First-principles data

| Formula | Space group | System | Theory | Surface energy per unit area [J m-2] |
|---|---|---|---|---|
| Eu3As2S8 | R-3c | (01-12) surface, ending in 2 S over Eu | r2SCAN+rVV10 | 0.37 |
| dinickel germanide(001) | #62 | Ni-terminated, with Ge beneath | r2SCAN | 1.81 |
| Ag2MgF8(011) | #14 | F-terminated, with F (out of AgF), Ag (out of AgF), F and F beneath | r2SCAN | 0.31 |
| trigonal Cr5S6(10-10) | - | Cr3S4-terminated, with Cr4S4 beneath | r2SCAN | 0.78 |
| Cs4PbO4(101) | #14 | terminated by 2 O, with O beneath | r2SCAN+rVV10 | 0.42 |
| Rb4Fe2O5 | C2/c | (11-1) surface, ending in RbO over Rb | r2SCAN+U | 0.29 |
| Ba3Lu2O7(001) | #139 | O-terminated, with Ba beneath | r2SCAN | 0.54 |
| ordered Ba0.5Sr0.5AgP(10-11) | #164 | terminated by a half layer of Sr, with Ag beneath | r2SCAN+rVV10 | 0.95 |